Task: estimate the rVV10 result for ordered W0.6Mo0.4S2 [Cm] (remark: without LO-TO splitting).
Answer: highest Γ-point phonon frequency 428 1/cm

Q: What does MACE-MPA-0 (machine-learned potential) give for Li8SnGeO8 [Amm2]?
A: The enthalpy of formation is -2.04 eV atom⁻¹.

Task: estimate the r2SCAN result for Cu2CrSnS4 [P-42m].
Answer: density of states within about 0.4 eV of the Fermi energy 0.330 states/eV per atom, spin polarisation near the Fermi level 91.92 % and maximum site-projected spin moment 3.699 μ_B

Q: What does PBEsol give for a (001) film of Ba3Au2Ge4 (about 9 Å thick (on the ordered crystal's own axes))?
A: The work function φ is 3.28 eV.

Task: estimate the PBEsol result for ordered AlAs0.4Sb0.6 [R3m].
Answer: minimum optical phonon frequency ω_min at the Γ point (imaginary modes negative) 38.15 1/cm

Task: estimate the rev-vdW-DF2 result for a (11-20) slab of Y3C2 (about 7 Å thick).
Answer: density of states within about 0.2 eV of the Fermi energy 0.412 states/eV per atom

Q: What does r2SCAN give for a neutral Pd-site vacancy in SrPdMnGe2 [I-4m2] (25-atom cell, from the pure elements)?
A: The formation energy is 2.06 eV.

Q: What does r²SCAN+rVV10 give for Pt substituting for Pd in VPd3 [Pm-3m] (1 in 24) (remark: doubtful)?
A: The net spin magnetization integrated over the cell is 10.76 μ_B.

Q: What does HSE06 give for the (110) surface of Au4Al3 [I4/mmm] (7.3 Å film) (remark: doubtful)?
A: The density of states within about 0.2 eV of the Fermi energy is 0.296 states/eV per atom.

Task: estimate the PBEsol result for the (100) Ga2AlP3 surface [C2] (5.8 Å film).
Answer: valence band maximum below the vacuum level 5.45 eV

Task: estimate the r2SCAN result for Ce4N2Se3 [C2/c].
Answer: net magnetization 0.43 Bohr magnetons per atom

Q: What does PBEsol give for neutral Ga on the Ag site in AgZn2GaO4 [I-42m] (32-atom cell, from the pure elements)?
A: The formation energy is -1.20 eV.

Task: estimate the HSE06+D3(BJ) result for Nb substituting for Mo (site 2 of 3) in WMo3S7Te [Pm] (1 in 12).
Answer: theoretical widest gap in the density of states around EF 0.581 eV and theoretical E_LUMO − E_HOMO 0.000 eV

Q: What does HSE06 give for Al-site Pb (next to 3 As and 1 P) in Ga5Al3P6As2 [Cm] (1 in 6)?
A: The theoretical widest gap in the density of states around EF is 1.085 eV and the theoretical E_LUMO − E_HOMO is 0.000 eV.

Task: estimate the r2SCAN result for the (100) surface of Hf2In4Ga [P4/mbm] (5.0 Å film).
Answer: surface energy γ 1.19 J m-2

Q: What does r2SCAN give for a neutral Rb-site vacancy (6-fold site) in Rb4IrO4 [C2/m] (36-atom cell)?
A: The mean outward relaxation of the nearest neighbours around the defect is 0.204 Å and the largest atomic shift in the host crystal is 0.278 Å.